TiNbMo2 (space group C2/m, No. 12) was studied in revTPSS, where its calculated electronic band gap equals 0.0 eV.
A 2D sheet of ZnBi2Te4 (+3.6% in-plane biaxial strain) was studied in PET-OMat-S (machine-learned potential), where its E(ε) − E(0) equals 17.48 meV atom⁻¹ and its mean in-plane 2D stress (positive = tensile) equals 3.098 N/m.
SbBN2 (space group Cm, No. 8) (using the AlBN2 cell parameters) was studied in rVV10, where its avg. NN distance rNN equals 1.689 Å.
lonsdaleite germanium (shear strain of +3.6% between the [11-20] and [0001] directions) was studied in AM05, where its calculated electronic band gap equals 0.0 eV.
PrMnCo (space group Ima2, No. 46) (biaxially strained by -1.2% in the (001) plane) was studied in MACE-MPA-0 (machine-learned potential) (remark: doubtful: it relaxed to a cell whose proportions differ from the given one's by over 8%), where its E(ε) − E(0) equals 1.466 meV atom⁻¹ and its mean in-plane normal stress in the tension-positive convention equals -1.124 GPa.
Within MACE-MPA-0 (machine-learned potential), Hf4Zr2CS5 (space group Cm, No. 8) (remark: doubtful: this method may have relaxed the cell to another structure than the given one) is found to have a K0 of 116 GPa.
Within PBEsol, Cu2GaAl2 (space group P3m1) (at 8 GPa) is found to have a volume change of -6.248 %.
WTaAl2 (space group P3m1, No. 156) was studied in PBE, where its mean density of states in a window of roughly ±0.4 eV centred on EF equals 0.691 states/eV per atom.
Within MEAM (force field), MnCo3 (space group Pm-3m, No. 221) is found to have a V/N of 11 A^3/atom.
Within SevenNet-0 (machine-learned potential), Cd2Zn3S3Se2 (space group R3m, No. 160) is found to have a V/N of 24 A^3/atom.
A 2D sheet of PbZnSe2 (+1.5% in-plane biaxial strain) was studied in LDA, where its E(ε) − E(0) equals 4.091 meV atom⁻¹ and its mean in-plane 2D stress (positive = tensile) equals 1.245 N/m.
kyanite (Al2SiO5) (space group P-1) (+1.5% uniaxial strain along [001]) was studied in PBEsol, where its calculated electronic band gap equals 5.4 eV. In the lab, unstrained Al2SiO5 (kyanite, P-1) shows a band gap of 9.4 eV (300 K, normal-incidence specular reflectance).